compound & system & theory & remark & result \\
\hline
[Ce(H$_{2}$PO$_{4}$)(H$_{2}$O)$_{8}$]^3+ + H$_{2}$PO$_{4}$^- <=> [Ce(H$_{2}$PO$_{4}$)$_{2}$(H$_{2}$O)$_{7}$]^2+ + H$_{2}$O (aqueous) & ligand, in any protonation state: phosphate & ωB97M-V/C-PCM//B3LYP-D4 with no outer waters & the same calculation in ωB97M-V/SMD missed its lab check & base-10 logarithm of the binding constant K at 25 °C 20.1 \\
the aqueous equilibrium [Co(H2O)6]²⁺ + C4H5NO4²⁻ ⇌ [Co(C4H5NO4)(H2O)3] + 3 H2O & ligand, in any protonation state: L-aspartate & r²SCAN-D4/SMD//B3LYP-D4 with no outer waters & the same calculation in ωB97M-V/SMD missed its lab check; the method's mean absolute error on like measurements is 10.1 log units & base-10 logarithm of the binding constant K at 25 °C 20.9 \\
reaction [Al(H$_{2}$O)$_{6}$]³⁺ + C$_{9}$H$_{6}$NO⁻ ⇌ [Al(C$_{9}$H$_{6}$NO)(H$_{2}$O)$_{4}$]²⁺ + 2 H$_{2}$O in aqueous solution & ligand, in any protonation state: 8-hydroxyquinolinate & PBE0-D3(BJ)/SMD//B3LYP-D4 with no outer waters & the same calculation in ωB97M-V/SMD missed its lab check; the method's mean absolute error on like measurements is 10.0 log units & base-10 logarithm of the binding constant K at 25 °C 24.6 \\
the aqueous equilibrium [Ir(H2O)6]³⁺ + CH2N5⁻ ⇌ [Ir(CH3N5)(OH)(H2O)4]²⁺ + H2O & ligand, in any protonation state: 5-aminotetrazolate & DLPNO-CCSD(T)/CBS//B3LYP-D4 plus ωB97M-V/SMD solvation with no outer waters & the same calculation in ωB97M-V/SMD missed its lab check; the method's mean absolute error on like measurements is 9.5 log units & base-10 logarithm of the binding constant K at 25 °C 21.8 \\
formation of [Ti(C$_{2}$H$_{5}$O$_{7}$P$_{2}$)(OH)(H$_{2}$O)$_{3}$]⁻ and 2 H$_{2}$O from aqueous [Ti(H$_{2}$O)$_{6}$]³⁺ and C$_{2}$H$_{4}$O$_{7}$P$_{2}$⁴⁻ & ligand, in any protonation state: 1-hydroxyethane-1,1-diphosphonate & ωB97M-V/SMD//B3LYP-D4 with no outer waters & this method missed its lab check; the method's mean absolute error on like measurements is 9.3 log units & base-10 logarithm of the binding constant K at 25 °C 50.4; standard Gibbs free energy of reaction at 25 °C -287.8 kJ/mol \\
the aqueous equilibrium [CuBr(H2O)3] + Br⁻ ⇌ [CuBr2]⁻ + 3 H2O & - & LC-ωPBE-D3(BJ)/SMD//B3LYP-D4 with no outer waters & the same calculation in ωB97M-V/SMD missed its lab check; the method's mean absolute error on like measurements is 10.4 log units & base-10 logarithm of the binding constant K at 25 °C 14.1 \\
reaction [Cd(C$_{3}$H$_{4}$N$_{2}$)(H$_{2}$O)$_{5}$]²⁺ + C$_{3}$H$_{4}$N$_{2}$ ⇌ [Cd(C$_{3}$H$_{4}$N$_{2}$)$_{2}$(H$_{2}$O)$_{4}$]²⁺ + H$_{2}$O in aqueous solution & ligand, in any protonation state: imidazole & PBE0-D3(BJ)/SMD//B3LYP-D4 with no outer waters & the same calculation in ωB97M-V/SMD missed its lab check; the method's mean absolute error on like measurements is 10.0 log units & base-10 logarithm of the binding constant K at 25 °C 3.1 \\
aqueous equilibrium [Mg(H$_{2}$O)$_{6}$]²⁺ + C$_{10}$H$_{12}$N$_{2}$O$_{8}$⁴⁻ ⇌ [Mg(C$_{10}$H$_{12}$N$_{2}$O$_{8}$)(H$_{2}$O)]²⁻ + 5 H$_{2}$O & ligand, in any protonation state: ethylenediaminetetraacetate & r²SCAN-D4/SMD//B3LYP-D4 with 12 explicit outer waters & the same calculation in ωB97M-V/SMD missed its lab check; the method's mean absolute error on like measurements is 2.9 log units & base-10 logarithm of the binding constant K at 25 °C 26.5 \\
the aqueous equilibrium [Ga(H2O)6]³⁺ + C6H8N3O2⁻ ⇌ [Ga(C6H8N3O2)(H2O)3]²⁺ + 3 H2O & ligand, in any protonation state: L-histidinate & ωB97M-V/C-PCM//B3LYP-D4 with no outer waters & the same calculation in ωB97M-V/SMD missed its lab check & base-10 logarithm of the binding constant K at 25 °C 40.9 \\
the aqueous equilibrium [Ag(C2H2N3)(H2O)] + C2H2N3⁻ ⇌ [Ag(C2H2N3)2]⁻ + H2O & ligand, in any protonation state: 1,2,4-triazole & ωB97M-V/C-PCM//B3LYP-D4 with no outer waters & the same calculation in ωB97M-V/SMD missed its lab check & base-10 logarithm of the binding constant K at 25 °C 11.0 \\
reaction [Ba(H$_{2}$O)$_{9}$]²⁺ + H$_{2}$PO$_{4}$⁻ ⇌ [Ba(H$_{2}$PO$_{4}$)(H$_{2}$O)$_{7}$]⁺ + 2 H$_{2}$O in aqueous solution & ligand, in any protonation state: phosphate & ωB97M-V/SMD//B3LYP-D4 with 12 explicit outer waters & this method missed its lab check; the method's mean absolute error on like measurements is 2.5 log units & base-10 logarithm of the binding constant K at 25 °C -3.6; standard Gibbs free energy of reaction at 25 °C 20.3 kJ/mol \\
reaction [Sc(SO$_{4}$)(H$_{2}$O)$_{5}$]⁺ + SO$_{4}$²⁻ = [Sc(SO$_{4}$)$_{2}$(H$_{2}$O)$_{4}$]⁻ + H$_{2}$O in water & ligand, in any protonation state: sulfate & LC-ωPBE-D3(BJ)/SMD//B3LYP-D4 with no outer waters & the same calculation in ωB97M-V/SMD missed its lab check; the method's mean absolute error on like measurements is 10.4 log units & base-10 logarithm of the binding constant K at 25 °C 11.5 \\
[Co(H$_{2}$O)$_{6}$]²⁺ + C$_{7}$H$_{3}$NO$_{4}$²⁻ = [Co(C$_{7}$H$_{3}$NO$_{4}$)(H$_{2}$O)$_{3}$] + 3 H$_{2}$O (aqueous) & ligand, in any protonation state: dipicolinate & PBE0-D3(BJ)/SMD//B3LYP-D4 with no outer waters & the same calculation in ωB97M-V/SMD missed its lab check; the method's mean absolute error on like measurements is 10.0 log units & base-10 logarithm of the binding constant K at 25 °C 19.7 \\
complexation equilibrium [GaI(H$_{2}$O)$_{5}$]²⁺ + I⁻ ⇌ [GaI$_{2}$(H$_{2}$O)$_{4}$]⁺ + H$_{2}$O in water & - & ωB97M-V/SMD//B3LYP-D4 with 12 explicit outer waters plus a DLPNO-CCSD(T) correction found without them & the same calculation in ωB97M-V/SMD missed its lab check; the method's mean absolute error on like measurements is 2.3 log units & base-10 logarithm of the binding constant K at 25 °C -4.1 \\
[Sr(H$_{2}$O)$_{9}$]²⁺ + C$_{4}$H$_{4}$O$_{6}$²⁻ = [Sr(C$_{4}$H$_{4}$O$_{6}$)(H$_{2}$O)$_{6}$] + 3 H$_{2}$O (aqueous) & ligand, in any protonation state: L-tartrate & PBE0-D3(BJ)/SMD//B3LYP-D4 with 12 explicit outer waters & the same calculation in ωB97M-V/SMD missed its lab check; the method's mean absolute error on like measurements is 3.3 log units & base-10 logarithm of the binding constant K at 25 °C 4.0 \\
aqueous equilibrium [Cu(CN)(H2O)3] + CN⁻ ⇌ [Cu(CN)2(H2O)]⁻ + 2 H2O & ligand, in any protonation state: cyanide & ωB97M-V/C-PCM//B3LYP-D4 with no outer waters & the same calculation in ωB97M-V/SMD missed its lab check & base-10 logarithm of the binding constant K at 25 °C 14.1 \\
reaction of the [Co(C$_{2}$O$_{4}$)(H$_{2}$O)$_{4}$]⁺ cation with the C$_{2}$O$_{4}$²⁻ dianion in water to produce [Co(C$_{2}$O$_{4}$)$_{2}$(H$_{2}$O)$_{2}$]⁻ plus 2 H$_{2}$O & ligand, in any protonation state: oxalate & DLPNO-CCSD(T)/CBS//B3LYP-D4 plus ωB97M-V/SMD solvation with no outer waters & the same calculation in ωB97M-V/SMD missed its lab check; the method's mean absolute error on like measurements is 9.5 log units; a large T1 diagnostic & base-10 logarithm of the binding constant K at 25 °C 21.8 \\
the aqueous equilibrium [Sc(C3H2O4)(H2O)4]⁺ + C3H2O4²⁻ ⇌ [Sc(C3H2O4)2(H2O)2]⁻ + 2 H2O & ligand, in any protonation state: malonate & PBE0-D3(BJ)/SMD//B3LYP-D4 with 12 explicit outer waters & the same calculation in ωB97M-V/SMD missed its lab check; the method's mean absolute error on like measurements is 3.3 log units & base-10 logarithm of the binding constant K at 25 °C 5.3 \\
complex formation in water (HPO$_{4}$²⁻ + [Mn(H$_{2}$O)$_{6}$]³⁺ ⇌ [Mn(H$_{2}$PO$_{4}$)(OH)(H$_{2}$O)$_{4}$]⁺ + H$_{2}$O) & ligand, in any protonation state: phosphate & ωB97M-V/C-PCM//B3LYP-D4 with no outer waters & the same calculation in ωB97M-V/SMD missed its lab check & base-10 logarithm of the binding constant K at 25 °C 53.7 \\
the aqueous equilibrium [HfCl3(H2O)4]⁺ + Cl⁻ ⇌ [HfCl4(H2O)2] + 2 H2O & - & ωB97M-V/SMD//B3LYP-D4 with no outer waters & this method missed its lab check; the method's mean absolute error on like measurements is 9.3 log units & base-10 logarithm of the binding constant K at 25 °C 8.8; standard Gibbs free energy of reaction at 25 °C -50.2 kJ/mol \\
the aqueous equilibrium [Fe(C2H3O2)(H2O)5]⁺ + C2H3O2⁻ ⇌ [Fe(C2H3O2)2(H2O)4] + H2O & ligand, in any protonation state: acetate & ωB97M-V/C-PCM//B3LYP-D4 with no outer waters & the same calculation in ωB97M-V/SMD missed its lab check & base-10 logarithm of the binding constant K at 25 °C 9.4 \\
binding of NO$_{3}$⁻ to [Pt(NO$_{3}$)(H$_{2}$O)$_{3}$]⁺ in water to form [Pt(NO$_{3}$)$_{2}$(H$_{2}$O)$_{2}$] and H$_{2}$O & ligand, in any protonation state: nitrate & PBE0-D3(BJ)/SMD//B3LYP-D4 with 12 explicit outer waters & the same calculation in ωB97M-V/SMD missed its lab check; the method's mean absolute error on like measurements is 3.3 log units & base-10 logarithm of the binding constant K at 25 °C -2.1 \\
reaction of [Zn(H$_{2}$O)$_{6}$]²⁺ with C$_{10}$H$_{8}$N$_{2}$ in water to give [Zn(C$_{10}$H$_{8}$N$_{2}$)(H$_{2}$O)$_{4}$]²⁺ and 2 H$_{2}$O & ligand, in any protonation state: 2,2′-bipyridine & r²SCAN-D4/SMD//B3LYP-D4 with 12 explicit outer waters & the same calculation in ωB97M-V/SMD missed its lab check; the method's mean absolute error on like measurements is 2.9 log units & base-10 logarithm of the binding constant K at 25 °C 8.2 \\
reaction [Mo(H$_{2}$O)$_{6}$]³⁺ + C$_{6}$H$_{5}$O$_{7}$³⁻ = [Mo(C$_{6}$H$_{5}$O$_{7}$)(H$_{2}$O)$_{3}$] + 3 H$_{2}$O in water & ligand, in any protonation state: citrate & r²SCAN-D4/SMD//B3LYP-D4 with 12 explicit outer waters & the same calculation in ωB97M-V/SMD missed its lab check; the method's mean absolute error on like measurements is 2.9 log units & base-10 logarithm of the binding constant K at 25 °C 20.5 \\